First-principles data

When Hf2SnSTe3Se2 [P1] is calculated with PBEsol (remark: doubtful: it includes the strain energy of another functional's geometry), the energy of mixing from Hf2SnSSe5 and Hf2SnSTe5 in the Cm structure is 10.22 meV/atom.

We ran PBEsol on Hf2SnSTe4Se [P1] (remark: doubtful: it includes the strain energy of another functional's geometry) and found that its energy of mixing from Hf2SnSSe5 and Hf2SnSTe5 in the Cm structure is 8.142 meV/atom.

When Hf2SnSTeSe4 [P1] is calculated with PBEsol (remark: doubtful: it includes the strain energy of another functional's geometry), the energy of mixing from Hf2SnSSe5 and Hf2SnSTe5 in the Cm structure is 5.456 meV/atom.